Compound & Space group & Case & Functional & Remark & ⁸⁹Y Fermi contact coupling a_iso [MHz] & ⁸⁹Y uniaxial hyperfine constant (A∥ − a_iso)/2 [MHz] \\
\hline
hexagonal lanthanum oxide & - & N_O–Y_La complex, charge 0, spin 1/2, on the O site with 6 La at a mean 2.73 Å, about Cs symmetry, nucleus: Y with 6 O at 2.24 to 2.73 Å and 1 N at 2.69 Å, part of the defect, 2.69 Å from the atom with the most spin & HSE06 hybrid DFT & the isotropic part lacks core polarization & 3.91 & -0.53 \\
HfZrO₄ (HZO) & No. 7 & Sc_Hf–Y_Hf complex, polar orthorhombic phase, Hf and Zr in alternate (001) planes, charge -1, spin 1/2, about C1 symmetry, nucleus: Y with 7 O at 2.16 to 2.43 Å, part of the defect, 2.43 Å from the atom with the most spin & r2SCAN on HSE06 geometries & this charge is never the stable one; the isotropic part lacks core polarization & -2.89 & -2.01 \\
bixbyite yttrium oxide & - & Ti_Y, charge +2, spin 1/2, on the Y site with 6 O at a mean 2.28 Å, about C1 symmetry, nucleus: Y with 6 O at 2.21 to 2.39 Å, 2.32 Å from the atom with the most spin & DD-PBE0 on HSE06 geometries & the isotropic part lacks core polarization & 6.19 & -0.15 \\
diamond (carbon) & - & Y_C, charge 0, spin 1/2, about Cs symmetry, nucleus: Y with 12 C at 1.94 to 2.65 Å, part of the defect, 1.94 Å from the atom with the most spin & DD-PBE0 on HSE06 geometries & hardly checked against measurements for such a metal; the orbital term is left out, and may be large; the isotropic part lacks core polarization & 9.67 & -21.6 \\
monoclinic HfO2 & P21/c & Sn on Hf's site next to Y on Hf's site, charge +1, spin 1, about C1 symmetry, nucleus: Y with 7 O at 2.20 to 2.38 Å, part of the defect, 2.25 Å from the atom with the most spin & HSE06 hybrid DFT & the isotropic part lacks core polarization & -2.91 & -1.34 \\
hafnon (hafnium silicate) & - & Ti_Hf–Y_Hf complex, charge 0, spin 1/2, about C1 symmetry, nucleus: Y with 8 O at 2.20 to 2.43 Å, part of the defect, 2.33 Å from the atom with the most spin & HSE06 hybrid DFT & the isotropic part lacks core polarization & 1.27 & -0.49 \\
α-Al2O3 & R-3c & Y on Al's site next to a vacancy of Al, charge 0, spin 1/2, about C1 symmetry, nucleus: Y with 7 O at 2.09 to 2.83 Å, part of the defect, 7.11 Å from the atom with the most spin & DD-PBE0 on HSE06 geometries & a lower, rearranged state exists; the isotropic part lacks core polarization & -0.03 & -0.02 \\
anatase titanium dioxide & - & F_O–Y_Ti complex, charge +1, spin 1/2, about C2v symmetry, nucleus: Y with 5 O at 2.14 to 2.33 Å and 1 F at 2.22 Å, part of the defect, 2.33 Å from the atom with the most spin & HSE06 hybrid DFT & a lower, rearranged state exists; the isotropic part lacks core polarization & 5.13 & -0.46 \\